DFT results

[rev-vdW-DF2] reaction Mo(C6H6)2* → Mo(cyclo[CCHCHCHCHCH])(C6H6)* + H* on Mo(110) precovered with 1.7 C6H6 per nm², A = 1.75 nm²: d(C–H) at the transition state for the bond being cleaved = 1.63 angstrom, imaginary frequency of the transition state (magnitude, rigid slab) = 1018 cm^-1, Bader charge on the adsorbate in the transition state (net) = -1.16 e, zero-point energy correction to the forward activation energy = -0.17 eV
[rev-vdW-DF2] the reaction Ru(C2H5)Cp(CO)2* → Ru(cyclo[CCHCHCHCH])(C2H5)(CO)2* + H* on Ru(10-11): d(C–H) at the transition state for the bond being cleaved = 1.50 angstrom, imaginary frequency of the transition state (magnitude, rigid slab) = 929 cm^-1, Bader charge on the adsorbate in the transition state (net) = -1.20 e, zero-point energy correction to the forward activation energy = -0.18 eV
[rev-vdW-DF2] *CH2CHCH + *O → *CH2CHC + *OH on Ir(211) (remark: a much lower path may exist): d(C–H) at the transition state for the bond being cleaved = 1.24 angstrom, H-O bond length in the transition state (forming bond) = 1.36 angstrom, imaginary frequency of the transition state (magnitude, rigid slab) = 1009 cm^-1, Bader charge on the adsorbate in the transition state (net) = -0.98 e, zero-point energy correction to the forward activation energy = -0.14 eV
[rev-vdW-DF2] the reaction Rh(acac)(CO)2* → Rh(CH3C(O)CHC(CH2)O)(CO)2* + H* on Rh(111) precovered with 10.2 O per nm², 1.57 nm² cell, acac: acetylacetonate: d(C–H) at the transition state for the bond being cleaved = 1.60 angstrom, imaginary frequency of the transition state (magnitude, rigid slab) = 859 cm^-1, Bader charge on the adsorbate in the transition state (net) = 0.30 e, zero-point energy correction to the forward activation energy = -0.16 eV